DFT results

TaY3O7 [C2221], (001) biaxial strain, ε = -3% / DFT-PBEsol / hole mass (harmonic mean over directions) 1.808 m_e / energy relative to the unstrained cell 17.32 meV/atom / mean in-plane stress, positive in tension -7.287 GPa
Pt2Pd2GeSi [Cm] / PET-MAD-S 1.6 (machine-learned potential) (remark: doubtful) / bulk modulus 165 GPa